First-principles data

compound & symmetry & measured & functional & result \\
\hline
AgMn3(H2AsO4)(AsO4)2 & C2/c & - & r²SCAN+U & electrons per atom (filled shells, Ag 4d) 9.9; band centre from the valence band top (filled shells, Ag 4d) -1.91 eV; electrons per atom (filled shells, Mn 3d) 5.2; band centre from the valence band top (filled shells, Mn 3d) -2.29 eV; electrons per atom (filled shells, H 1s) 0.4; band centre from the valence band top (filled shells, H 1s) -8.77 eV \\
Sc2CBr2 & #164 & - & r²SCAN+rVV10 & electrons per atom (filled shells, Sc 3d) 1.7; electrons per atom (filled shells, C 2p) 3.6; band centre from the valence band top (filled shells, C 2p) -1.02 eV; electrons per atom (filled shells, Br 4p) 5.4; band centre from the valence band top (filled shells, Br 4p) -3.23 eV \\
CaLaMg4Pt2 & #38 & - & r2SCAN & shear modulus 27.5 GPa; Young's modulus 71.2 GPa; Poisson ratio 0.30; density 5.99 g/cm³; hydrostatic bulk modulus 58.0 GPa; universal anisotropy index 0.49 \\
Ir2FeAl & Fm-3m & - & r2SCAN & states at Fermi level with spin-orbit coupling 0.52 per eV per atom; cohesive energy with spin-orbit coupling 5.84 eV/atom \\
Cs3InO3 & #12 & - & r²SCAN+rVV10 & distance to the next valence band 0.00 eV \\
CsRb3Cd2Ge2 & #6 & - & r2SCAN & electrons per atom (filled shells, Ge 4s) 1.8; band centre from the valence band top (filled shells, Ge 4s) -7.29 eV; electrons per atom (filled shells, Ge 4p) 3.9; band centre from the valence band top (filled shells, Ge 4p) -1.05 eV \\
type-V clathrate Si & #194 & Si (phase not stated): electron mass 0.19 m_e (lowest value of the anisotropic mass) & r2SCAN & mean electron effective mass 0.88 electron masses \\
Ag3PdCl8 & #166 & - & r²SCAN+rVV10 & formation energy -0.60 eV per atom \\